DFT results

With r2SCAN on r2SCAN+rVV10 geometries, we obtain for a Hf atom (bonded to 4 Br, and to O of the surface) of intact adsorbed HfBr4 on dried amorphous SiO2, with strained, exposed Si and 1.4 free OH per nm² (coverage 0.69 per nm²) (remark: one small patch, and a learned potential made the glass; the surface is metastable, as it has a lower form; at best metastable, as a reacted form is lower) a Bader charge of Hf (ground state) of 2.25 e, a Bader charge of Hf (with the core hole, counting its charge) of 2.16 e and an adsorbate's gain of Bader electrons with the core hole (which overstates the charge transfer) of 0.11.

With r²SCAN, we obtain for the N-S pair (N_{i}–S_{O}) in baddeleyite-type hafnium oxide (defect charge -3, O site with CN = 3, host d(O–Hf) = 2.04–2.14 Å) a Bader charge of Hf (one atom 3.9 Å from the defect's centre) of 2.52 e, a Bader charge of O (one atom 3.9 Å from the defect's centre) of -1.28 e, a Bader charge of O (one atom 4.0 Å from the defect's centre) of -1.29 e, a Bader charge of O (one atom 4.1 Å from the defect's centre) of -1.35 e, a Bader charge of O (one atom 4.2 Å from the defect's centre) of -1.35 e and a Bader charge of Hf (one atom 4.7 Å from the defect's centre) of 2.64 e.